Relaxed structures from a DFT study of B on Si's site at the C core of the 30° Shockley partial in SiC (F-43m)

They can include metastable forms and reference structures, such as a clean host or a free molecule. Learned potentials proposed many of the starting structures, and made any amorphous part.

The defect in the dipole's cell (BC288Si287, charge -1), relaxed in r2SCAN:
576
Lattice="16.4965 -15.1155 0.7512 15.6266 15.1155 -0.6638 0 0 12.3218" pbc="T T T"
C 9.608 7.227 -0.272
Si 20.341 5.351 -0.167
C 20.323 7.226 -0.173
Si 11.405 7.851 -0.188
Si 22.092 7.869 -0.228
C 11.426 9.747 -0.168
C 16.852 2.197 -0.055
Si 13.267 2.821 -0.09
Si 18.616 2.832 -0.08
C 13.222 4.709 -0.142
C 18.572 4.714 -0.124
Si 15.003 5.337 -0.121
C 14.989 7.224 -0.132
Si 16.771 7.853 -0.128
C 16.777 9.738 -0.104
Si 13.224 10.37 -0.107
Si 18.56 10.368 -0.12
C 18.591 12.25 -0.067
Si 11.657 0.293 0.046
Si 16.932 0.311 0.031
C 13.273 12.262 -0.037
Si 15.076 12.898 -0.018
C 9.972 -0.369 0.124
Si 20.631 -2.188 0.179
C 22.52 -5.334 0.318
C 24.322 -2.76 0.334
Si 9.941 -2.261 0.253
Si 8.238 -4.775 0.387
Si 24.316 -4.683 0.388
C 6.462 -5.393 0.451
C 8.216 -2.962 0.458
Si 4.755 -2.239 0.568
Si 26.152 -2.174 0.653
C 4.744 -0.339 0.666
Si 3.061 0.313 0.749
C 31.686 -0.321 0.844
Si 29.933 0.317 0.896
C 3.239 2.208 0.915
C 26.305 -0.285 0.954
Si 5.065 2.805 0.981
Si 26.523 2.897 1.136
C 5.099 4.707 1.061
C 26.544 4.768 1.168
Si 6.904 5.313 1.191
Si 8.709 7.87 1.242
C 7.376 -0.635 1.331
C 8.772 2.122 1.317
C 24.752 2.348 1.256
C 10.521 4.693 1.329
Si 22.994 5.394 1.286
C 22.983 7.257 1.294
Si 10.553 2.792 1.385
Si 21.271 2.848 1.4
C 15.904 4.712 1.427
C 21.235 4.729 1.364
Si 12.31 5.328 1.382
Si 17.679 5.344 1.416
C 12.304 7.222 1.365
C 17.663 7.227 1.407
Si 14.094 7.851 1.405
Si 19.441 7.863 1.378
C 14.109 9.741 1.432
C 19.446 9.743 1.398
Si 15.899 10.37 1.447
C 23.088 -0.309 1.49
C 14.179 2.195 1.473
C 19.515 2.205 1.465
Si 15.949 2.826 1.473
C 15.941 12.26 1.508
Si 17.737 12.892 1.494
C 12.524 -0.325 1.621
C 17.844 -0.318 1.583
Si 8.97 0.222 1.581
Si 14.274 0.308 1.584
Si 19.599 0.321 1.551
Si 24.728 0.53 1.591
C 14.403 -12.902 1.692
Si 16.188 -12.273 1.672
C 16.231 -10.382 1.731
Si 18.019 -9.756 1.743
Si 16.216 -4.719 1.738
C 16.17 -2.834 1.688
Si 12.597 -2.211 1.706
Si 17.939 -2.203 1.684
Si 12.689 -9.734 1.779
C 12.689 -7.855 1.796
C 18.031 -7.864 1.765
Si 14.462 -7.23 1.765
Si 19.82 -7.24 1.801
C 14.444 -5.347 1.752
C 19.81 -5.347 1.781
Si 10.878 -4.729 1.816
Si 21.597 -4.713 1.829
C 10.852 -2.853 1.781
C 21.556 -2.823 1.764
B 7.355 -2.308 1.817
Si 23.334 -2.158 1.785
C 23.416 -7.888 1.92
Si 9.132 -7.237 1.896
C 9.122 -5.378 1.909
C 25.221 -5.332 1.964
Si 5.603 -4.72 2.003
C 5.704 -2.858 2.02
Si 27.028 -4.727 2.112
Si 5.83 0.221 2.125
C 27.068 -2.834 2.188
Si 28.888 -2.216 2.262
C 2.193 -0.327 2.278
Si 0.449 0.313 2.327
C 29.032 -0.321 2.415
Si 27.299 0.325 2.504
C 5.995 2.136 2.506
C 27.379 2.226 2.645
Si 25.659 5.391 2.731
Si 7.813 2.732 2.78
Si 23.89 2.951 2.825
C 7.813 4.659 2.767
C 23.876 4.801 2.814
Si 9.605 5.315 2.841
C 9.609 7.226 2.808
Si 22.096 7.88 2.848
C 22.163 2.225 2.941
C 13.219 4.706 2.939
Si 20.343 5.354 2.912
C 14.989 7.224 2.948
C 20.325 7.233 2.907
Si 11.404 7.853 2.892
C 11.422 9.75 2.913
Si 22.223 0.333 3.041
C 11.481 2.182 2.967
C 16.856 2.198 3.025
Si 13.261 2.817 2.991
Si 18.618 2.833 2.999
C 18.575 4.716 2.955
Si 15.002 5.336 2.959
Si 16.773 7.855 2.951
C 16.783 9.742 2.975
Si 13.22 10.371 2.974
Si 18.571 10.373 2.951
C 13.264 12.264 3.046
C 18.622 12.26 2.998
C 15.19 -0.32 3.129
C 20.486 -0.31 3.119
Si 11.576 0.297 3.134
Si 16.942 0.312 3.11
Si 15.066 12.897 3.062
C 17.061 -12.904 3.201
Si 18.86 -12.279 3.214
C 13.507 -2.84 3.244
C 18.853 -2.832 3.249
Si 15.265 -2.206 3.216
C 9.795 -0.341 3.22
Si 13.53 -12.264 3.252
C 13.566 -10.375 3.303
C 18.906 -10.385 3.284
Si 20.704 -9.768 3.339
Si 15.346 -9.749 3.281
C 15.353 -7.86 3.302
Si 11.798 -7.231 3.349
Si 17.134 -7.235 3.302
C 11.783 -5.356 3.34
C 17.119 -5.347 3.288
Si 13.546 -4.721 3.293
Si 18.9 -4.72 3.304
C 8.122 -2.779 3.345
Si 9.893 -2.221 3.289
Si 20.627 -2.194 3.264
C 10.03 -7.863 3.408
C 20.721 -7.867 3.355
Si 22.517 -7.242 3.432
C 22.522 -5.33 3.398
Si 8.204 -4.686 3.428
C 24.332 -2.75 3.41
C 6.456 -5.37 3.53
Si 24.319 -4.679 3.467
Si 4.815 -2.248 3.59
Si 26.182 -2.185 3.73
C 4.946 -0.351 3.722
Si 3.157 0.296 3.807
C 31.657 -0.322 3.93
C 26.421 -0.317 4.046
Si 29.91 0.318 3.987
Si 24.775 0.528 3.956
C 3.263 2.196 3.988
Si 5.078 2.799 4.045
C 5.105 4.704 4.131
Si 26.537 2.905 4.221
C 26.55 4.773 4.25
C 24.781 2.343 4.342
Si 6.907 5.313 4.266
Si 8.709 7.871 4.321
C 8.751 2.127 4.418
C 10.518 4.692 4.412
C 21.234 4.731 4.444
Si 22.992 5.397 4.372
C 12.304 7.222 4.445
C 22.981 7.26 4.373
C 19.512 2.206 4.545
Si 10.549 2.792 4.471
Si 21.267 2.849 4.483
C 15.904 4.71 4.507
Si 12.31 5.328 4.462
Si 17.678 5.341 4.495
C 17.659 7.223 4.487
Si 14.094 7.85 4.484
Si 19.435 7.853 4.458
C 14.11 9.741 4.51
C 19.431 9.729 4.481
Si 15.9 10.37 4.524
C 23.197 -0.273 4.596
Si 14.279 0.307 4.645
Si 19.587 0.321 4.64
C 14.181 2.194 4.551
Si 15.951 2.825 4.552
C 15.944 12.26 4.58
Si 17.74 12.895 4.56
C 12.531 -0.327 4.668
C 17.836 -0.318 4.668
C 14.395 -12.901 4.774
Si 16.182 -12.271 4.753
C 16.229 -10.38 4.812
Si 18.017 -9.753 4.823
C 18.031 -7.861 4.846
Si 14.463 -7.229 4.847
C 14.443 -5.346 4.835
Si 16.216 -4.719 4.821
C 10.837 -2.854 4.822
C 16.168 -2.834 4.771
C 21.573 -2.809 4.844
Si 12.592 -2.213 4.767
Si 17.936 -2.203 4.767
Si 8.927 0.256 4.82
Si 12.692 -9.731 4.861
C 12.69 -7.853 4.879
Si 19.821 -7.237 4.882
C 9.116 -5.37 4.941
C 19.814 -5.342 4.862
Si 10.877 -4.73 4.877
Si 21.604 -4.705 4.91
Si 23.364 -2.14 4.872
C 23.417 -7.888 4.998
Si 9.13 -7.234 4.951
C 25.22 -5.331 5.045
Si 7.343 -2.293 5.046
Si 5.579 -4.762 5.093
C 5.581 -2.899 5.145
Si 27.026 -4.728 5.197
C 27.063 -2.834 5.281
C 2.205 -0.324 5.322
Si 28.882 -2.21 5.351
Si 0.456 0.313 5.383
Si 5.723 0.285 5.366
C 29.008 -0.315 5.519
Si 27.252 0.338 5.604
C 5.957 2.177 5.606
C 7.342 -0.49 5.678
C 27.378 2.232 5.732
C 7.808 4.671 5.849
Si 25.654 5.395 5.81
Si 7.797 2.754 5.872
Si 23.895 2.91 5.893
C 23.879 4.78 5.889
Si 9.604 5.32 5.923
C 9.609 7.229 5.889
Si 22.092 7.865 5.93
C 11.499 2.186 6.046
C 22.16 2.226 6.016
C 13.223 4.71 6.019
C 18.572 4.714 6.036
Si 15.004 5.337 6.039
Si 20.341 5.349 5.993
C 14.988 7.224 6.029
C 20.322 7.226 5.987
Si 11.406 7.853 5.972
Si 16.769 7.851 6.032
C 11.426 9.748 5.993
Si 18.554 10.363 6.035
Si 22.257 0.345 6.103
C 16.852 2.197 6.106
Si 13.27 2.824 6.07
Si 18.616 2.831 6.081
C 16.774 9.737 6.056
Si 13.224 10.371 6.053
C 18.574 12.247 6.087
C 13.273 12.262 6.123
Si 15.076 12.898 6.141
C 15.172 -0.32 6.212
C 20.502 -0.304 6.182
Si 11.664 0.298 6.202
Si 16.932 0.311 6.192
C 17.064 -12.905 6.275
Si 13.529 -12.265 6.336
Si 18.864 -12.279 6.286
C 13.492 -2.835 6.324
C 18.855 -2.83 6.328
Si 15.256 -2.205 6.296
Si 20.631 -2.188 6.34
C 9.973 -0.362 6.278
C 13.567 -10.375 6.385
C 18.907 -10.385 6.359
Si 20.705 -9.771 6.415
Si 15.346 -9.748 6.362
C 15.354 -7.86 6.383
C 20.722 -7.87 6.434
Si 11.793 -7.225 6.429
Si 17.135 -7.234 6.383
C 11.771 -5.347 6.419
C 17.12 -5.346 6.368
Si 13.539 -4.718 6.373
Si 18.901 -4.718 6.384
Si 9.981 -2.253 6.382
C 10.019 -7.846 6.487
Si 22.517 -7.244 6.511
C 22.52 -5.334 6.479
Si 8.251 -4.807 6.517
Si 24.316 -4.682 6.548
C 8.268 -2.988 6.5
C 24.323 -2.76 6.495
C 6.462 -5.39 6.611
Si 4.716 -2.236 6.699
Si 26.152 -2.173 6.814
C 4.738 -0.338 6.821
Si 3.053 0.316 6.905
C 31.686 -0.321 7.005
C 26.305 -0.285 7.115
Si 29.933 0.318 7.057
C 3.238 2.21 7.075
Si 5.061 2.817 7.136
C 5.099 4.713 7.22
Si 26.523 2.899 7.297
C 26.543 4.77 7.329
C 7.369 -0.503 7.416
C 24.752 2.349 7.417
Si 6.905 5.316 7.352
Si 22.994 5.392 7.446
Si 8.709 7.871 7.402
C 8.785 2.144 7.48
Si 10.563 2.806 7.546
C 10.525 4.701 7.49
C 21.235 4.729 7.525
Si 12.313 5.333 7.543
C 12.305 7.225 7.526
C 22.982 7.257 7.454
Si 19.434 7.852 7.539
C 14.179 2.195 7.634
C 19.515 2.205 7.626
Si 15.949 2.825 7.635
Si 21.271 2.847 7.561
C 15.903 4.71 7.588
Si 17.677 5.34 7.577
C 17.658 7.223 7.568
Si 14.094 7.851 7.566
C 14.108 9.742 7.593
C 19.432 9.731 7.558
Si 15.897 10.37 7.608
C 17.843 -0.318 7.745
C 23.088 -0.309 7.651
Si 9 0.265 7.734
Si 14.275 0.308 7.745
Si 19.598 0.32 7.712
C 15.938 12.26 7.669
Si 17.729 12.894 7.656
Si 16.188 -12.273 7.832
C 16.167 -2.834 7.849
Si 17.937 -2.203 7.845
C 12.522 -0.325 7.782
Si 24.728 0.53 7.752
C 14.403 -12.902 7.853
C 16.231 -10.381 7.892
Si 18.019 -9.756 7.904
Si 12.688 -9.733 7.94
C 18.031 -7.864 7.926
Si 14.461 -7.229 7.926
C 14.442 -5.345 7.913
C 19.81 -5.347 7.942
Si 16.215 -4.719 7.899
C 10.848 -2.85 7.941
C 21.557 -2.823 7.925
Si 12.6 -2.21 7.867
Si 23.334 -2.158 7.946
C 12.687 -7.853 7.957
Si 19.82 -7.24 7.962
Si 10.881 -4.73 7.976
Si 21.598 -4.713 7.99
Si 7.361 -2.305 7.996
C 23.416 -7.886 8.081
Si 9.132 -7.239 8.056
C 9.119 -5.373 8.067
C 25.222 -5.331 8.125
Si 5.579 -4.761 8.167
C 5.591 -2.892 8.194
Si 27.029 -4.727 8.273
C 27.069 -2.833 8.349
Si 5.801 0.269 8.277
Si 28.889 -2.216 8.423
C 2.194 -0.326 8.44
Si 0.448 0.314 8.489
C 29.033 -0.321 8.576
Si 27.299 0.325 8.665
C 5.989 2.152 8.667
C 27.379 2.227 8.806
Si 7.817 2.739 8.945
C 7.813 4.662 8.929
Si 25.658 5.393 8.893
Si 23.89 2.951 8.986
C 23.876 4.802 8.975
Si 9.606 5.317 9.003
C 9.609 7.227 8.97
Si 22.095 7.872 9.012
C 11.481 2.182 9.129
C 22.163 2.225 9.102
C 13.219 4.706 9.1
C 18.574 4.715 9.116
Si 15.002 5.335 9.12
Si 20.343 5.352 9.073
C 14.988 7.223 9.109
C 20.323 7.23 9.068
Si 11.405 7.853 9.053
Si 16.771 7.853 9.113
C 16.78 9.74 9.137
C 11.423 9.751 9.074
Si 13.22 10.372 9.136
Si 18.564 10.368 9.118
Si 22.223 0.333 9.202
C 16.855 2.197 9.186
Si 13.262 2.817 9.153
Si 18.617 2.832 9.161
C 13.265 12.264 9.208
C 18.606 12.259 9.167
Si 15.066 12.897 9.226
C 15.189 -0.321 9.29
C 20.486 -0.31 9.28
Si 11.577 0.298 9.298
Si 16.941 0.311 9.271
C 17.061 -12.904 9.362
Si 13.53 -12.264 9.413
Si 18.859 -12.277 9.375
C 18.906 -10.384 9.445
Si 15.346 -9.748 9.442
C 17.119 -5.347 9.449
C 13.503 -2.839 9.409
C 18.852 -2.832 9.41
Si 15.263 -2.206 9.378
Si 20.627 -2.194 9.425
C 9.787 -0.344 9.382
C 13.566 -10.374 9.464
Si 20.703 -9.766 9.501
C 15.353 -7.86 9.462
C 20.722 -7.866 9.517
Si 11.797 -7.23 9.511
Si 17.134 -7.235 9.463
C 11.78 -5.354 9.503
Si 13.545 -4.721 9.455
Si 18.9 -4.72 9.465
Si 9.934 -2.221 9.48
C 10.027 -7.858 9.572
Si 22.517 -7.241 9.593
C 22.522 -5.33 9.559
Si 8.215 -4.726 9.617
Si 24.319 -4.678 9.628
C 8.173 -2.816 9.621
C 24.332 -2.75 9.571
C 6.454 -5.374 9.693
Si 4.778 -2.244 9.786
Si 26.182 -2.185 9.891
C 4.954 -0.349 9.88
Si 3.156 0.3 9.971
C 31.659 -0.322 10.092
Si 29.911 0.318 10.149
Si 24.775 0.528 10.117
C 3.262 2.197 10.149
C 26.421 -0.317 10.207
Si 5.076 2.804 10.212
C 5.105 4.706 10.293
Si 26.537 2.905 10.382
C 26.549 4.773 10.411
Si 6.907 5.314 10.429
C 24.781 2.343 10.503
Si 22.992 5.396 10.534
C 22.981 7.259 10.536
Si 8.709 7.871 10.482
C 8.748 2.12 10.581
Si 10.546 2.788 10.635
Si 21.267 2.849 10.645
C 10.516 4.689 10.573
C 21.233 4.73 10.606
Si 12.309 5.327 10.624
C 12.303 7.221 10.606
C 17.658 7.222 10.648
Si 14.094 7.85 10.646
Si 19.434 7.852 10.621
C 19.43 9.728 10.643
C 14.18 2.194 10.712
C 19.511 2.206 10.706
Si 15.95 2.824 10.714
C 15.903 4.71 10.668
Si 17.678 5.34 10.657
C 14.11 9.74 10.672
Si 15.9 10.37 10.688
C 15.945 12.26 10.746
Si 17.741 12.895 10.735
C 12.528 -0.329 10.831
C 17.836 -0.318 10.829
C 23.198 -0.273 10.757
Si 14.277 0.306 10.807
Si 19.587 0.321 10.801
C 14.395 -12.901 10.935
Si 16.182 -12.271 10.914
C 16.168 -2.834 10.932
Si 12.592 -2.214 10.94
Si 17.936 -2.203 10.927
C 16.229 -10.38 10.973
Si 18.017 -9.753 10.985
Si 12.692 -9.731 11.022
C 12.69 -7.853 11.04
C 18.031 -7.861 11.007
Si 14.463 -7.229 11.008
Si 19.821 -7.237 11.043
C 14.443 -5.346 10.996
C 19.814 -5.342 11.023
Si 10.878 -4.731 11.048
Si 16.216 -4.719 10.981
C 10.838 -2.856 11.008
C 21.573 -2.809 11.005
Si 23.364 -2.14 11.033
Si 8.919 0.246 11
Si 9.13 -7.234 11.124
C 9.116 -5.367 11.126
Si 21.604 -4.705 11.071
C 23.417 -7.888 11.159
C 25.22 -5.331 11.206
Si 5.577 -4.765 11.264
C 5.577 -2.904 11.307
Si 7.336 -2.305 11.312
Si 27.026 -4.728 11.359
C 27.063 -2.834 11.443
Si 28.882 -2.21 11.512
C 2.208 -0.323 11.485
Si 0.458 0.313 11.545
Si 5.734 0.28 11.544
C 29.008 -0.315 11.68
Si 27.253 0.338 11.765
C 5.956 2.174 11.765
C 7.343 -0.504 11.868
C 27.378 2.231 11.892
Si 7.795 2.748 12.037
C 7.807 4.668 12.011
Si 25.654 5.394 11.972
Si 23.896 2.909 12.054
C 23.88 4.78 12.05
Si 9.603 5.316 12.085
C 11.496 2.181 12.207
C 22.16 2.226 12.177
C 20.502 -0.304 12.343
Si 22.257 0.345 12.264
C 17.065 -12.905 12.436
C 15.173 -0.32 12.373
Si 13.529 -12.265 12.497
Si 18.864 -12.28 12.45
C 13.567 -10.375 12.546
C 18.907 -10.386 12.52
Si 15.346 -9.749 12.523
C 15.355 -7.861 12.543
Si 17.135 -7.234 12.544
C 17.121 -5.346 12.529
Si 13.541 -4.719 12.536
Si 18.901 -4.718 12.545
C 13.496 -2.836 12.488
C 18.856 -2.83 12.488
Si 15.258 -2.205 12.458
Si 20.706 -9.773 12.579
C 20.722 -7.871 12.596
Si 11.794 -7.227 12.591
C 11.774 -5.35 12.583
C 10.021 -7.85 12.651
Si 22.516 -7.244 12.673
